{"compound": "Ni7Au", "space_group": "Fm-3m", "system": "on the lattice of CuNi7", "method": "r2SCAN", "stiffness matrix element C44 [GPa]": 153.5, "highest spin moment of any atom [Bohr magnetons]": 0.829, "VRH Poisson's ratio": 0.333, "longitudinal sound speed in the polycrystalline material [km/s]": 6.151, "transverse elastic wave velocity in the polycrystal [km/s]": 3.079, "Debye temperature from elastic constants [K]": 468.0}
{"compound": "Fe2Pt3Ni3", "space_group": "P4mm", "system": "-2% uniaxial strain along [001]", "method": "PBEsol", "density of states within about 0.2 eV of the Fermi energy [states/eV per atom]": 0.891, "spin polarization near the Fermi level [%]": -53.46, "highest spin moment of any atom [Bohr magnetons]": 3.057, "E_strain [meV per atom]": 3.052}
{"compound": "ZnS (zinc(II) sulfide)", "space_group": "P63mc", "system": "started as P63mc (form 1)", "method": "revPBE", "remark": "doubtful: it includes the strain energy of another functional's geometry", "formation energy from the elements [eV/atom]": -0.8, "experimental value": "ZnS (phase not stated): formation enthalpy -206 kJ/mol (298 K)"}
{"compound": "WMoN2", "space_group": "Imm2", "system": "+1% uniaxial strain along [010]", "method": "MACE-MPA-0 (machine-learned potential)", "volume per atom [Å^3/atom]": 10}
{"compound": "InGaSeTe", "space_group": "P3m1", "system": "+0.75% shear strain between [0001] and [11-20]", "method": "PBE+D3(BJ)", "E_strain [meV per atom]": 0.053, "shearing stress [GPa]": 0.077}
{"compound": "YCrGe3", "space_group": "P63/mmc", "method": "r2SCAN", "density of states within about 0.2 eV of the Fermi energy [states/eV per atom]": 0.346, "spin polarization near the Fermi level [%]": -2.80, "highest spin moment of any atom [Bohr magnetons]": 1.966}
{"compound": "Na3Hg", "space_group": "Fm-3m", "system": "at 3 GPa", "method": "PET-OMat-S (machine-learned potential)", "lowest optical-branch frequency at the BZ center (negative for an imaginary mode) [cm^-1]": 84.65}
{"compound": "W2RuAl5", "space_group": "P4/mmm", "method": "PBEsol", "density of states within about 0.2 eV of the Fermi energy [states/eV per atom]": 0.560}